DFT results

Formula, Symmetry, Case, Method, Remark, Result, experiment
CoGaGe, #129, "biaxial ε_∥ = +2.4%, (001) plane", rSCAN, -, net magnetic moment 0.23 μB per atom, -
bismuth selenide iodide, #11, "biaxial ε_∥ = -1%, (100) plane", DFT-LDA, -, theoretical band gap 1.29 eV, "unstrained BiSeI (SbSI type, Pnma): band gap 1.32 eV"
Ag2Pd2SbAs, #99, in the Rh2Pd2SbAs lattice, GGA-PBEsol, -, density of states within about 0.2 eV of the Fermi level 0.373 states/eV per atom, -
Mg4Zn3O7, #166, at 8 GPa, GGA-PBEsol, -, mean electron effective mass 0.34 electron masses, -
B2Al2NP3, P3m1, +1% uniaxial strain along [11-20], PET-OMat-S (machine-learned potential), -, volume 13.7 Å³ per atom, -
VMo2O8, C2/m, on the lattice of TaMo2O8, r²SCAN, -, net magnetic moment 0.09 μB per atom, -
LuRuZn4, #216, -, GGA-PBEsol, -, theoretical band gap 0.00 eV, -
Ba2UMnS6, #225, -, AM05, -, net magnetic moment 0.50 μB per atom, -
Na2Li2TiS2O2, C2/m, -, HSE, -, volume 13.8 Å³ per atom, -
elpasolite K2LiAlH6, -, -, LAK, -, formation energy -0.39 eV per atom, -
MgAl2GeO6, P-3m1, "-2.4% biaxial strain in the (0001) plane, other dimensions held", GW (G0W0 from HSE06), -, theoretical band gap 4.00 eV, -
Ta2W3Co4, P-3m1, -, PBEsol+SOC, -, net magnetic moment 0.73 μB per atom, -
WV4, #87, "biaxial ε_∥ = +2%, (001) plane", HSE, -, density of states within about 0.2 eV of the Fermi level 1.047 states/eV per atom, -
PtBiSe, #31, -, PET-MAD-S 1.6 (machine-learned potential), -, shear modulus (Hill average) 25.25 GPa; Young's modulus (Hill average) 69.25 GPa; Poisson's ratio (Hill average) 0.371; longitudinal speed of sound in a polycrystal 3.329 km/s; transverse speed of sound in a polycrystal 1.507 km/s; elastic Debye temperature 175.3 K, -
CsCl-type RuGa, -, "biaxial ε_∥ = -1.5%, (001) plane", optB88-vdW, -, "density of states within about 0.2 eV of the Fermi level 0.929 states/eV per atom; mean Fermi velocity 4.689 10⁵ m/s; energy relative to the unstrained cell 5.209 meV/atom; mean in-plane stress, positive in tension -4.236 GPa", -
tritantalum pentanitride, #63, "ε_[001] = +3%, uniaxial", r²SCAN, -, "hole mass (harmonic mean over directions) 0.548 m_e; energy relative to the unstrained cell 11.04 meV/atom; uniaxial stress, positive in tension 9.221 GPa", -
AsOF, #9, "biaxial ε_∥ = +2%, (100) plane", r2SCAN+D3(BJ), -, "hole mass (harmonic mean over directions) 1.766 m_e; energy relative to the unstrained cell 1.848 meV/atom; mean in-plane stress, positive in tension 0.860 GPa", -
La2OsRu2Ni, #12, -, GGA-PBEsol, -, volume 17.8 Å³ per atom, -
ZnInPTe, #160, -, DFT-LDA, -, theoretical band gap 0.52 eV, -
Au2CdZn, P4/mmm, -, GGA-PBEsol, -, density of states within about 0.2 eV of the Fermi level 0.241 states/eV per atom; mean Fermi velocity 11.71 10⁵ m/s, -
β-Ga2Se3, Cc, -1% uniaxial strain along [001], GGA-PBEsol, -, theoretical band gap 1.04 eV, "unstrained Ga2Se3 (β, Cc): band gap 2.04 eV (77 K, indirect, electroabsorption)"
cadmium(II) sulfide, #152, -, HSE, -, theoretical smallest direct gap 2.075 eV, "CdS (wurtzite, P63mc): band gap 2.42 eV (at Γ)"
Ag2AlGaSTe3, #1, -, DFT-LDA, doubtful: it includes the strain energy of another functional's geometry, formation energy -0.29 eV per atom, -
Ag5Al4, #193, -, PET-MAD-S 1.6 (machine-learned potential), -, volume 16.7 Å³ per atom, -